First-principles data

According to r2SCAN+rVV10, C14H8F16I2N2 [P-1] has an electron density of states mass of 6.9 m_e, an effective density of conduction states at 300 K of 4.5e+20 per cm³, a distance to the next conduction band of 0.08 eV, a hole density of states mass of 23 m_e, an effective density of valence states at 300 K of 2.8e+21 per cm³ and a distance to the next valence band of 0.00 eV.